Calculated properties

PBEsol run on Al_Ta substitutional defect at the (101̄2) twin boundary in WC-type TaN, 0.69 nm² per solute atom (remark: not checked against measurements) finished: minimum segregation energy over all sites, relative to a substitutional site in bulk TaN (negative if bound) = -1.04 eV